Simulation summary

LaRu2(100)/BaTe3(001) interface by r2SCAN+rVV10 (remark: this method failed a lab check: work of separation) -> W_sep 2.25 J m-2
P-4m2 AlInAs2(112) [zincblende (110)] on I-42d CdGeAs2(110), fit 3 by r2SCAN+rVV10 -> W_sep 1.46 J m-2, minimum atom–atom separation across the interface 2.43 Å, interface dipole Δ -0.01 eV